Simulation summary

Compound & Symmetry & Case & Method & Net magnetic moment [μB per atom] & experiment \\
\hline
Mn$_3$Ga & Pm-3m, cubic & - & DFT (PBEsol) & 1.07 & Mn3Ga (tetragonal D0_22, I4/mmm): saturation moment per atom 0.25 μB (approximate value) \\
Fe$_2$RhAu & - & (100)-oriented film, ~8 Å slab cut parallel to {110} of the tetragonal parent structure, with Ag occupying the outermost Au sites & r2SCAN meta-GGA & 1.78 & - \\
RhCo & P4/mmm, tetragonal & (101) facet, 10.5 Å thick layer & WC & 1.26 & - \\
Ba$_3$RuFe$_2$O$_9$ & P-3m1, trigonal & - & r2SCAN meta-GGA & 0.79 & - \\
Hf$_2$TiCrC$_4$ & C2/m, monoclinic & - & HSE06 hybrid DFT & 0.24 & - \\
ZrCo2As2 & P4/nmm & - & DFT (PBEsol) & 0.12 & - \\
BaMnFeAs$_2$ & I-4m2, tetragonal & - & r2SCAN meta-GGA & 1.38 & - \\
Na$_3$CrO$_4$ & I-42m, tetragonal & (100) facet, 10.0 Å thick layer & DFT (PBEsol) & 0.12 & - \\
HfV$_2$O$_6$ & C2/m, monoclinic & (110) facet, 9.7 Å thick layer & r2SCAN meta-GGA & 0.22 & - \\
hexagonal Mn$_3$Ge & - & - & DFT-LDA & 1.59 & Mn3Ge (D0_22, I4/mmm): saturation moment per atom 0.23 μB (298 K, composition Mn3.4Ge) \\
FeCoNi2 & P-3m1 & (11-20) surface, 4.9 Å film & r2SCAN+rVV10 & 1.64 & - \\
Ni4Cu5 & I4/mmm & (110) surface, 10.5 Å film & r2SCAN+rVV10 & 0.26 & - \\
Fe$_3$Ga$_2$ & R-3m, rhombohedral & - & DFT-LDA & 1.16 & - \\
NbPt & - & (100)-oriented film, ca. 9 Å thick, outermost niobium exchanged for vanadium & LDA (VWN) & 0.08 & - \\
V$_2$Sn$_3$Se$_{10}$ & C2/m, monoclinic & atomically thin sheet, 1 ML & r2SCAN+D3(BJ) & 0.14 & - \\
Co$_3$Cu & P4/mmm, tetragonal & - & HSE06 hybrid DFT & 1.41 & - \\
Ru$_2$Co & P-3m1, trigonal & (0001) facet, 12.6 Å thick layer & HISS & 1.54 & - \\
Ag$_2$Fe$_2$Rh$_8$AlGa$_3$ & I4/mmm, tetragonal & - & r2SCAN meta-GGA & 0.61 & - \\
Fe5O8 & C2/m & - & HSE06 hybrid DFT & 1.38 & - \\
BiMnSe$_3$ & P2$_1$/m, monoclinic & - & r2SCAN meta-GGA & 0.73 & - \\
CoNiMn$_2$ & P4/mmm, tetragonal & - & DFT (PBEsol) & 2.17 & - \\
Cr1 Fe1 Pt6 & P4/mmm, #123 & - & DFT (PBEsol) & 0.89 & - \\
Fe$_5$Sn & P-3m1, trigonal & (10-10) facet, 7.1 Å thick layer & DFT (PBEsol) & 2.02 & - \\
Sc$_3$CoIn$_2$ & P4/mmm, tetragonal & - & vdW-DF2 & 0.08 & - \\